DFT results

Crystal	System	Theory	Remark	Result
otherwise hydrogen-terminated Si(001) 2x1 surface with non-rebonded SB-type steps	reaction SiCl3* + H* → SiCl2* + HCl(g) (elimination from an adsorbed fragment; the group's Cl leaves with the other site's H) at two neighbouring atoms of a step's edge (Si-SiCl3 and Si-H), 4.73 nm² surface cell	RPBE//r2SCAN+rVV10	not checked against measurements	reaction energy to separated products at the most favorable site found 1.73 eV
Ge(110) with a monolayer of F (one on each outermost Ge atom)	etch step (*Ge)(*GeF)2GeF + HCl(g) → (*Ge)(*GeF)GeClF + *GeHF (HCl breaking the Ge-Ge chain bond), 1.36 nm² surface cell	transition-state theory on HSE06-D3(BJ)//r2SCAN+rVV10 with a ωB97M-V cluster correction	r2SCAN+rVV10 missed its lab check on barriers	log₁₀[r(1 Torr, 25 °C)/s⁻¹] for reaction from the gas phase (r per free site) -28.5; log₁₀[r(1 Torr, 250 °C)/s⁻¹] for reaction from the gas phase (r per free site) -15.1; log₁₀[r(1 Torr, 600 °C)/s⁻¹] for reaction from the gas phase (r per free site) -7.8; log₁₀[k(25 °C)/s⁻¹] for reaction from the adsorbed complex -23.2; log₁₀[k(250 °C)/s⁻¹] for reaction from the adsorbed complex -8.1; log₁₀[k(600 °C)/s⁻¹] for reaction from the adsorbed complex 0.0
product complex for the gas-phase ligand-exchange reaction TaF5 + GeH4 → TaHF4 + GeH3F	spin-zero state	PBE0-D3(BJ)//ωB97X-D3(BJ)	not checked against measurements	ΔH(298 K) relative to separated reactants 75.1 kJ/mol
isolated slab with 8 metal-atom layers built from bulk antipolar Pbca Hf0.5Zr0.5O2 in the (210) orientation	3 H2O adsorbed on each side of the slab per 73 Å² cell, Hf and Zr on alternating planes, indexed to a 10.0 × 5.2 × 5.1 Å bulk cell	PBEsol on r2SCAN+rVV10 geometries	not checked against measurements	formation energy relative to monoclinic P21/c bulk and gas-phase H2O at 0 K 171.7 meV per cation; total energy of the corresponding bulk phase relative to the bulk m-phase (P21/c) 41.1 meV per cation